{"formula": "Cd₅S₄Te", "sg": "R3m", "xc": "MACE-MPA-0 (machine-learned potential)", "bulk modulus [GPa]": 45}
{"formula": "(100) CeCoFeGe₂ surface", "sg": "I4̄m2", "case": "4.0 Å slab", "xc": "PBEsol", "remark": "doubtful", "nearest-neighbor distance averaged over all atoms [Å]": 2.268, "film thickness (nucleus to nucleus) [Å]": 3.050, "shortest interatomic contact [Å]": 2.196}
{"formula": "BiSbSe₃", "sg": "C2/m", "case": "isolated sheet, 2-layer-thick film", "xc": "PBE+D3(BJ)", "ionization potential (IP) [eV]": 5.4}
{"formula": "(001) LuNaO₂ surface", "sg": "I4₁/amd", "case": "10.1 Å slab", "xc": "PBE0@PBE", "theoretical energy band gap [eV]": 5.2}
{"formula": "3R-NbS2", "sg": "R3m", "case": "sheet, 2 layers", "xc": "LDA", "density of states N(E) averaged over approximately EF ± 0.2 eV [states/eV per atom]": 0.823}
{"formula": "chalcopyrite As₂GeMg", "xc": "PET-OMat-S (machine-learned potential)", "highest phonon frequency at q = 0 for the cell used in the calculation [cm⁻¹]": 278.1}
{"formula": "(100) As₂CuNiSr surface", "sg": "I4̄m2", "case": "4.1 Å slab", "xc": "LDA", "remark": "doubtful: it includes the strain energy of another functional's geometry", "specific surface energy [J/m2]": 1.0}
{"formula": "α-OSn", "case": "isolated sheet, 4-layer-thick film", "xc": "LDA", "ionization potential (IP) [eV]": 4.5, "lab value": "OSn (P4/nmm): ionisation energy 4.65 eV (film, p-type, measured in air, photoelectron spectroscopy in air)"}